When wurtzite AlN (+2.4% [0001] uniaxial strain) is calculated with PBEsol, the unit cell dimension a is 3.100 Å, the c is 5.103 Å, the crystal density is 3.206 g cm⁻³, the mean nearest-neighbour (NN) spacing is 1.896 Å, the minimum first-shell coordination distance d_min of Al is 1.896 Å and the largest Al–ligand distance in the first coordination shell is 1.924 Å. When unstrained AlN (2H, P63mc) is measured, the density is 3.26 g/cm³. When unstrained AlN (wurtzite, P63mc) is measured, a = 3.11, c = 4.97 Å.

When As2 Ti1 W1 (Imm2) is calculated with PBEsol, the unit cell dimension a is 3.329 Å, the b-axis lattice constant is 3.390 Å, the c is 11.39 Å, the crystal density is 9.853 g cm⁻³, the mean nearest-neighbour (NN) spacing is 2.537 Å and the minimum first-shell coordination distance d_min of As is 2.529 Å.

When wurtzite ZnS is calculated with PBE, the unit cell dimension a is 3.843 Å, the c is 6.302 Å, the crystal density is 4.016 g cm⁻³ and the mean nearest-neighbour (NN) spacing is 2.355 Å. As measured, it has a = 3.84, c = 6.28 Å (wurtzite) and a density of 4.09 g/cm³ (wurtzite 2H, X-ray density).

When O5 Ta2 (Cmmm) (at 5 gigapascals) is calculated with PBEsol, the unit cell dimension a is 3.817 Å, the b-axis lattice constant is 12.92 Å, the c is 3.843 Å, the crystal density is 7.744 g cm⁻³, the mean nearest-neighbour (NN) spacing is 1.923 Å and the minimum first-shell coordination distance d_min of O is 1.890 Å. Experimentally, O5 Ta2 (phase not stated) at ambient pressure has a density of 8.2 g/cm³ (printed as specific gravity).

We ran PBE+U on Gd3 Ni3 Sb4 (Fdd2) and found that its unit cell dimension a is 13.49 Å, its b-axis lattice constant is 13.51 Å and its c is 9.547 Å.

When CoFeNi2 (P4mm) is calculated with PBE, the unit cell dimension a is 2.488 Å, the c is 7.169 Å, the crystal density is 8.685 g cm⁻³, the mean nearest-neighbour (NN) spacing is 2.476 Å, the minimum first-shell coordination distance d_min of Ni is 2.464 Å and the largest Ni–ligand distance in the first coordination shell is 2.516 Å.

We ran PBE+U on F6 Mn1 Tl2 (P4_2/mnm) and found that its unit cell dimension a is 5.449 Å and its c is 10.57 Å.

We ran PBE on FeSn2 (Fmmm) (+1% uniaxial strain along [001]) and found that its unit cell dimension a is 5.384 Å, its b-axis lattice constant is 9.251 Å, its c is 9.273 Å, its crystal density is 8.435 g cm⁻³, its mean nearest-neighbour (NN) spacing is 2.763 Å and its minimum first-shell coordination distance d_min of Sn is 2.797 Å.